Calculated properties

compound  space group  theory  ΔHf [eV per atom]
Hf2Ni2GaBi  I-42d  r²SCAN  -0.55